Simulation summary

In₃AlN₄ [No. 6]; GGA-PBEsol; V/N: 14.1 Å^3/atom